Simulation summary

SrAu4ZnAl2 [R-3m] by r²SCAN -> interband ε2 (0.5 eV) 60, interband ε2 (0.75 eV) 64, interband ε2 (1 eV) 41, interband ε2 (1.25 eV) 30, interband ε2 (1.5 eV) 21, interband ε2 (2 eV) 17